Calculated properties

Task: estimate the OFR2 result for BaSbAsO$_{6}$ (space group P-31m).
Answer: V/N 14.7 A^3/atom

Task: estimate the DFT-r2SCAN result for MnAgCu$_{2}$ (space group R-3m).
Answer: a-axis length 4.280 Å, unit-cell parameter c 10.52 Å, ρ$_{calc}$ 8.658 g/cm3, average nearest-neighbor distance ⟨d$_{NN}$⟩ 2.619 Å, shortest Mn–neighbor distance in the first coordination shell 2.619 Å and maximum first-shell Mn–neighbour separation r$_{max}$ 2.637 Å

Task: estimate the DFT-PBEsol result for MgMnRu$_{4}$Ga$_{2}$ (space group P4/mmm) (P4/mmm order with 33% unlike pairs).
Answer: average DOS within approximately ±0.4 eV of the Fermi level 0.882 states/eV per atom, electron spin polarization in an energy window around E$_{F}$ 16.52 %, max. atomic spin moment m$_{s}$ 2.552 μB and energy difference ΔE with respect to the P4/mmm arrangement having 100% dissimilar-atom pairs 44.35 meV atom⁻¹

Q: What does DFT-PBEsol give for a two-dimensional (2D) nanosheet of HfSn$_{2}$S$_{6}$?
A: The orientationally averaged effective hole mass (harmonic average) is 0.358 m0.

Q: What does MACE-MPA-0 (machine-learned potential) give for Lu$_{6}$TeO$_{12}$ (space group R-3)?
A: The formation energy from the elements is -3.38 eV per atom.

Task: estimate the PET-OMat-S (machine-learned potential) result for MnCu4Cd5 (space group P4/mmm) (remark: without LO-TO splitting).
Answer: top zone-centre optical mode 179 1/cm

Task: estimate the DFT-r2SCAN result for HfTi$_{3}$Si$_{2}$ (space group Fmm2).
Answer: formation energy from the elements -0.72 eV per atom

Task: estimate the DFT-r2SCAN result for Ti$_{2}$Ag$_{5}$ (space group I4/mmm) (-1.5% uniaxial strain along [100]).
Answer: unit-cell parameter c 29.13 Å, ρ$_{calc}$ 8.791 g/cm3, average nearest-neighbor distance ⟨d$_{NN}$⟩ 2.835 Å, shortest Ag–neighbor distance in the first coordination shell 2.855 Å, maximum first-shell Ag–neighbour separation r$_{max}$ 2.948 Å and mean strain normal to the load axis 0.556 %

Task: estimate the MS-B86bl result for β-Cr$_{2}$N (space group P-31m).
Answer: formation energy from the elements -0.10 eV per atom
Experiment gives it a formation enthalpy of -105.34 kJ/mol (298 K).

Task: estimate the DFT-r2SCAN result for K$_{2}$TlPO$_{4}$ (space group Imm2).
Answer: V/N 17.2 A^3/atom

Q: What does DFT-r2SCAN give for Ba$_{2}$NiAg$_{3}$Si$_{2}$ (space group P3m1) (on the lattice of Ba2NiCu3Si2) (remark: doubtful)?
A: The Debye temperature (elastic) is 263.1 K.

Q: What does PET-MAD-S 1.6 (machine-learned potential) give for Ti2V2C3 (space group C2/m)?
A: The G$_{VRH}$ is 126.8 GPa, the Hill Young's modulus E$_{H}$ is 306.6 GPa, the ν$_{VRH}$ is 0.209, the polycrystalline longitudinal elastic wave velocity v$_{l}$ is 8.184 km/s, the aggregate shear-wave velocity V$_{S}$ is 4.964 km/s and the Debye temperature (elastic) is 739.5 K.